{"formula": "In2NP", "sg": "P3m1", "case": "(11-20)-oriented surface, 7.8 Å film", "xc": "PBE", "average nearest-neighbor distance ⟨dNN⟩ [Å]": 2.231, "geometric slab thickness excluding atomic radii [Å]": 6.950, "minimum atomic pair distance r_min [Å]": 2.086}
{"formula": "K2Au3", "case": "(100) film, about 7 Å thick, with Ag for the outermost Au", "xc": "PBEsol", "remark": "doubtful", "near-Fermi-level density of states (DOS, window half-width ≈ 0.2 eV) [states/eV per atom]": 0.306}
{"formula": "Cs2GeF6", "sg": "Fm-3m", "case": "(110)-oriented surface, 6.5 Å film", "xc": "PBE", "specific surface energy [J m⁻²]": 0.13}
{"formula": "SrCaOsH6", "sg": "F-43m", "case": "(110)-oriented surface, 5.2 Å film", "xc": "HSE06@PBE", "calculated E_gap [eV]": 3.15}